First-principles data

compound; system; theory; minimum Hf bond length at the lowest-energy domain-wall site [angstrom]; Bader atomic charge of Hf in the minimum-energy configuration at the domain wall [e]; minimum Hf bond length in the lower-energy domain [angstrom]; Bader partial charge of the hafnium atom in its preferred domain [e]
Hf substituting for Zr at the 180° domain wall on (010) in ferroelectric orthorhombic (Pca2_1) ZrO2; with the tetragonal pattern reversed and the polar layers in register, which is locally Pbca, charge 0, defect at (0, 0, 0) of the non-polar parent's cell, one defect per 54 Å² of wall; r2SCAN+rVV10; 2.03; 2.73; 2.03; 2.73